Calculations on HfCl4 adsorbed on a full inhibitor layer of FC6H4NH2 (bound by FC6H4NH2 → C6H5NF* + ½ H2; 5.4 per nm²) on bare Cu(111) (1.48 nm² cell) with r²SCAN+rVV10 yield a nearest-neighbour distance from the molecule's Hf to inhibitor F of 2.57 Å, a Hf height of the precursor above the pristine layer's top heavy atom of 2.3 Å and a net molecular charge in the adsorbed state (Bader partitioning) of 0.03 e.